{"formula": "GeAs3S6", "sg": "R3", "xc": "rev-vdW-DF2", "formation energy [eV/atom]": -0.13}
{"formula": "ZnBeO2", "sg": "I-42d", "xc": "r2SCANh", "formation energy [eV/atom]": -2.29}
{"formula": "NaSrHfSbO6", "sg": "F-43m", "xc": "r²SCAN", "formation energy [eV/atom]": -2.72}
{"formula": "CuIn2AsTe2", "sg": "I-4m2", "xc": "r²SCAN", "formation energy [eV/atom]": -0.37}
{"formula": "Pb2(BO3)Br", "sg": "P321", "xc": "r²SCAN", "formation energy [eV/atom]": -1.79}
{"formula": "Li3Al2", "sg": "R-3m", "xc": "optB86b-vdW", "formation energy [eV/atom]": -0.20}
{"formula": "Al17O21N3", "sg": "P1", "xc": "r2SCANh", "formation energy [eV/atom]": -3.04}
{"formula": "MgOsF6", "sg": "R-3", "xc": "r²SCAN", "formation energy [eV/atom]": -2.60}